HSE06 hybrid DFT gives L12 Cu3Au (space group Pm-3m) (r2SCAN structure) a ballistic conductance per area (across the (001) plane) of 0.751 ×10¹⁵ S/m², a ballistic conductance per area (across the (110) plane) of 0.810 ×10¹⁵ S/m² and a ballistic conductance per area (across the (111) plane) of 0.818 ×10¹⁵ S/m².

r2SCAN + SOC predicts that NiGa5 (space group I4/mcm) (r2SCAN-relaxed structure) has a ballistic conductance per area (across the (001) plane) of 0.547 ×10¹⁵ S/m², a ballistic conductance per area (across the (100) plane) of 0.302 ×10¹⁵ S/m², a ballistic conductance per area (across the (110) plane) of 0.281 ×10¹⁵ S/m², a ballistic conductance per area (across the (101) plane) of 0.413 ×10¹⁵ S/m² and a ballistic conductance per area (across the (111) plane) of 0.375 ×10¹⁵ S/m².

r2SCAN meta-GGA predicts that HfV2H4 (space group I4_1/a) (r2SCAN-relaxed structure) has a ballistic conductance per area (across the (001) plane) of 0.420 ×10¹⁵ S/m², a ballistic conductance per area (across the (100) plane) of 0.556 ×10¹⁵ S/m², a ballistic conductance per area (across the (110) plane) of 0.549 ×10¹⁵ S/m², a ballistic conductance per area (across the (101) plane) of 0.547 ×10¹⁵ S/m² and a ballistic conductance per area (across the (111) plane) of 0.551 ×10¹⁵ S/m².

DFT (PBEsol) predicts that AuCu3-type MgPd3 (remark: not checked against measurements) has a ballistic conductance per area (across the (001) plane) of 0.961 ×10¹⁵ S/m², a ballistic conductance per area (across the (110) plane) of 1.00 ×10¹⁵ S/m², a ballistic conductance per area (across the (111) plane) of 1.01 ×10¹⁵ S/m² and a ballistic conductance per area (mean over all planes) of 0.992 ×10¹⁵ S/m².

DFT (PBEsol) predicts that Sc3Rh5B2 (space group P4/mbm) (r2SCAN-relaxed structure) has a ballistic conductance per area (across the (001) plane) of 0.578 ×10¹⁵ S/m², a ballistic conductance per area (across the (100) plane) of 0.309 ×10¹⁵ S/m², a ballistic conductance per area (across the (110) plane) of 0.286 ×10¹⁵ S/m², a ballistic conductance per area (across the (101) plane) of 0.573 ×10¹⁵ S/m² and a ballistic conductance per area (across the (111) plane) of 0.566 ×10¹⁵ S/m².

HSE06 hybrid DFT predicts that theta-copper dialuminide (space group I4/mcm) (r2SCAN-relaxed structure) has a ballistic conductance per area (across the (001) plane) of 1.11 ×10¹⁵ S/m², a ballistic conductance per area (across the (100) plane) of 0.947 ×10¹⁵ S/m², a ballistic conductance per area (across the (110) plane) of 0.903 ×10¹⁵ S/m², a ballistic conductance per area (across the (101) plane) of 0.990 ×10¹⁵ S/m² and a ballistic conductance per area (across the (111) plane) of 0.983 ×10¹⁵ S/m².

r2SCAN meta-GGA gives ruthenium metal (Ru) (remark: not checked against measurements) a ballistic conductance per area (across the (0001) plane) of 1.68 ×10¹⁵ S/m², a ballistic conductance per area (across the (10-10) plane) of 1.41 ×10¹⁵ S/m², a ballistic conductance per area (across the (11-20) plane) of 1.47 ×10¹⁵ S/m², a ballistic conductance per area (across the (10-11) plane) of 1.62 ×10¹⁵ S/m² and a ballistic conductance per area (mean over all planes) of 1.63 ×10¹⁵ S/m².

r2SCAN meta-GGA predicts that Mo2NiB2 (space group Immm) (r2SCAN structure, axes a < b < c) has a ballistic conductance per area (across the (001) plane) of 0.434 ×10¹⁵ S/m², a ballistic conductance per area (across the (100) plane) of 0.422 ×10¹⁵ S/m², a ballistic conductance per area (across the (010) plane) of 0.456 ×10¹⁵ S/m², a ballistic conductance per area (across the (110) plane) of 0.448 ×10¹⁵ S/m², a ballistic conductance per area (across the (101) plane) of 0.419 ×10¹⁵ S/m² and a ballistic conductance per area (across the (011) plane) of 0.455 ×10¹⁵ S/m².

LAK predicts that orthorhombic copper germanium selenide (space group Imm2) (r²SCAN geometry, a < c < b setting) (remark: its Fermi surface is small, so slight doping could change this greatly; it has a gap, or nearly one, in some functional, so may be no metal) has a ballistic conductance per area (across the (001) plane) of 0.0351 ×10¹⁵ S/m², a ballistic conductance per area (across the (100) plane) of 0.0641 ×10¹⁵ S/m², a ballistic conductance per area (across the (010) plane) of 0.0217 ×10¹⁵ S/m², a ballistic conductance per area (across the (110) plane) of 0.0615 ×10¹⁵ S/m², a ballistic conductance per area (across the (101) plane) of 0.0567 ×10¹⁵ S/m² and a ballistic conductance per area (across the (011) plane) of 0.0338 ×10¹⁵ S/m².

r2SCAN + SOC predicts that Heusler LiAg2In (r2SCAN-relaxed structure) has a ballistic conductance per area (across the (001) plane) of 0.797 ×10¹⁵ S/m², a ballistic conductance per area (across the (110) plane) of 0.770 ×10¹⁵ S/m² and a ballistic conductance per area (across the (111) plane) of 0.797 ×10¹⁵ S/m².

DFT (PBEsol) predicts that diplatinum silicide (Pt2Si) (space group I4/mmm) (remark: not checked against measurements) has a ballistic conductance per area (across the (001) plane) of 0.996 ×10¹⁵ S/m², a ballistic conductance per area (across the (100) plane) of 0.500 ×10¹⁵ S/m², a ballistic conductance per area (across the (110) plane) of 0.544 ×10¹⁵ S/m², a ballistic conductance per area (across the (101) plane) of 0.703 ×10¹⁵ S/m², a ballistic conductance per area (across the (111) plane) of 0.630 ×10¹⁵ S/m² and a ballistic conductance per area (mean over all planes) of 0.697 ×10¹⁵ S/m².

r2SCAN + SOC gives ZrPdSb (space group Pnma) (r2SCAN structure, axes b < a < c) a ballistic conductance per area (across the (111) plane) of 0.251 ×10¹⁵ S/m².

HSE06 hybrid DFT gives NaHg2 (space group P6/mmm) (r2SCAN structure) (remark: the lattice has imaginary phonons at 295 K in one or more functionals) a ballistic conductance per area (across the (0001) plane) of 0.693 ×10¹⁵ S/m², a ballistic conductance per area (across the (10-10) plane) of 0.527 ×10¹⁵ S/m², a ballistic conductance per area (across the (11-20) plane) of 0.525 ×10¹⁵ S/m² and a ballistic conductance per area (across the (10-11) plane) of 0.615 ×10¹⁵ S/m².

HSE06 hybrid DFT predicts that Sr2Rh5B4 (space group Fmmm) (r2SCAN-relaxed structure, a < b < c) has a ballistic conductance per area (across the (001) plane) of 0.350 ×10¹⁵ S/m², a ballistic conductance per area (across the (100) plane) of 0.360 ×10¹⁵ S/m², a ballistic conductance per area (across the (010) plane) of 0.322 ×10¹⁵ S/m², a ballistic conductance per area (across the (110) plane) of 0.359 ×10¹⁵ S/m², a ballistic conductance per area (across the (101) plane) of 0.364 ×10¹⁵ S/m² and a ballistic conductance per area (across the (011) plane) of 0.357 ×10¹⁵ S/m².

DFT (PBEsol) gives MnP-type palladium monosilicide (space group Pnma) (r²SCAN geometry, b < a < c setting) a ballistic conductance per area (across the (111) plane) of 0.549 ×10¹⁵ S/m².

HSE06 hybrid DFT gives Rh5Ge3 (space group Pbam) (r²SCAN meta-GGA geometry, axes labelled b, a, c from longest to shortest) a ballistic conductance per area (across the (001) plane) of 0.398 ×10¹⁵ S/m², a ballistic conductance per area (across the (100) plane) of 0.400 ×10¹⁵ S/m², a ballistic conductance per area (across the (010) plane) of 0.294 ×10¹⁵ S/m², a ballistic conductance per area (across the (110) plane) of 0.371 ×10¹⁵ S/m², a ballistic conductance per area (across the (101) plane) of 0.399 ×10¹⁵ S/m² and a ballistic conductance per area (across the (011) plane) of 0.390 ×10¹⁵ S/m².